{"compound": "borophosphosilicate glass (BPSG) with 3 B and 2 P atoms per 14 Si atoms (Si28B6P4O75 cell)", "system": "reaction B-O + HF → B-F + H-O of one molecule with one B-O bond, initial state with the molecule next to a single representative bond, d(B–O) = 1.36 Å, ∠B–O–Si = 127°, attacked B bonded to 3 O, leaving O to 1 B + 1 Si", "method": "r²SCAN+rVV10", "remark": "the glass is a bond-switching model", "Bader charge of the attacked B [e]": 2.42, "Bader charge of the leaving O [e]": -1.62, "Bader charge of the molecule's F [e]": -0.81, "Bader charge of the transferred H [e]": 0.76}
{"compound": "amorphous SiBCN with 8% H (modelled as Si28B24N54C8H10)", "system": "reaction B-C + H2 → B-H + H-C of one molecule with one B-C bond, at one 1.42 Å bond picked for a low product, with the attacked B bonded to 1 N and 1 C, and the leaving C to 1 B and 2 Si at angles of 117° and 125° to the bond, in the product", "method": "r²SCAN+rVV10", "remark": "the glass is a bond-switching model; other bonds change too; the attacked bond doesn't fully break", "Bader charge of the attacked B [e]": 2.05, "Bader charge of the leaving C [e]": -2.03, "Bader charge of the molecule's attacking H [e]": -0.65, "Bader charge of the transferred H [e]": 0.03}
{"compound": "amorphous sp²-bonded BN", "system": "reaction B-N + H2 → B-H + H-N of one molecule with one B-N bond, at one 1.44 Å bond picked as typical, with the attacked B bonded to 3 N, and the leaving N to 3 B at angles of 110° and 119° to the bond, in the product", "method": "r²SCAN+rVV10", "remark": "the glass is a bond-switching model", "Bader charge of the attacked B [e]": 2.11, "Bader charge of the leaving N [e]": -1.92, "Bader charge of the molecule's attacking H [e]": -0.64, "Bader charge of the transferred H [e]": 0.42}